compound, system, method, remark, ZPE correction to the forward barrier (H) [eV], "zero-point vibrational energy (ZPVE) correction to the forward barrier height, deuterium case [eV]", "ΔE_ZPE,rev (H) [eV]", ZPE correction to the reverse activation energy (D) [eV], ΔZPE of reaction for H [eV], "zero-point energy contribution to ΔE of reaction, with deuterium [eV]"
Si(110)/SiO2 interface, "Si dangling bond (backed by three Si, a centre of the Pb family) near the interface, 0.7 Å into the Si from interface 2, total charge 0, reaction: Si• + H2O → Si-OH + H", DFT-r2SCAN, "one path at one site in one model; the bonds that change differ from those named; the released atom ends up bonded, not free; the products have a lower arrangement; only H's modes are counted; not checked against measurements", -0.220, -0.156, -0.074, -0.052, -0.147, -0.104